DFT results

| Formula | Case | Method | Remark | Result |
|---|---|---|---|---|
| In-site-doped InP (F-43m) with 3.1×10²⁰ Pb atoms per cm³ (1.56% of that sublattice) | ordered doping with neutral centers, lattice parameters constrained to undoped r2SCAN+rVV10 values, excluding spin-orbit coupling | r2SCAN meta-GGA | not checked against measurements | magnetic moment per dopant 0.92 μB; magnetic moment on Pb 0.13 μB; magnetic moment on Pb's neighbors 0.40 μB |
| AlSb (F-43m) with C on 3.12% of the Al sites (5.4×10²⁰ cm⁻³) | periodic array of neutral dopants, at the undoped r2SCAN+rVV10 lattice, no spin-orbit coupling | TASK on r2SCAN geometries | not checked against measurements | magnetic moment per dopant 0.84 μB; magnetic moment on C 0.11 μB; magnetic moment on C's neighbors 0.26 μB |
| SiC (polytype 4H, P63mc) with 7.6×10²⁰ cm⁻³ of Zn impurities at 1.56% occupancy of the Si sublattice | neutral dopants periodically arranged on hexagonal sites (4 C neighbors, symmetry 3m), undoped lattice constants from r2SCAN, SOC omitted | LAK on r2SCAN geometries | not checked against measurements; another form is close in energy, and other methods may prefer it | magnetic moment per dopant 2 μB; magnetic moment on Zn 0.18 μB; magnetic moment on Zn's neighbors 0.65 μB |
| tungsten-doped anatase TiO2 (I41/amd), 6.25% Ti-site substitution, 1.8×10²¹ cm⁻³ | periodically repeated neutral dopants, lattice constants fixed at the undoped r2SCAN values, no SOC | LAK on r2SCAN geometries | not checked against measurements | magnetic moment per dopant 0.97 μB; magnetic moment on W 0.49 μB; magnetic moment on W's neighbors -0.03 μB |
| Si:Te (Fd-3m, [Te] = 2.3×10²⁰ cm⁻³, 0.463% of Si sites) | periodically repeated neutral dopants, lattice constants fixed at the undoped r2SCAN values, no SOC | LAK on r2SCAN geometries | not checked against measurements; its carriers are neither clearly free nor bound | magnetic moment per dopant 0.41 μB; magnetic moment on Te's neighbors 0.09 μB |
| P-site-doped AlP (F-43m) with 7.6×10²⁰ Si atoms per cm³ (3.12% of that sublattice) | regular array of uncharged dopant atoms, r2SCAN-optimized cell of the undoped host, site point group -43m, spin-orbit effects omitted | HSE06 on r2SCAN geometries | not checked against measurements; another form is close in energy, and other methods may prefer it; unreliable, as the coarse k-mesh may polarize the carriers falsely; its carriers are neither clearly free nor bound | magnetic moment per dopant 1 μB; magnetic moment on Si 0.14 μB; magnetic moment on Si's neighbors 0.07 μB |
| diamond (Fd-3m) with Al on 0.781% of the C sites (1.4×10²¹ cm⁻³) | periodic array of neutral dopants, at the undoped r2SCAN lattice, no spin-orbit coupling | r2SCAN meta-GGA | not checked against measurements; its carriers are neither clearly free nor bound | magnetic moment per dopant 0.79 μB; magnetic moment on Al 0.07 μB; magnetic moment on Al's neighbors 0.23 μB |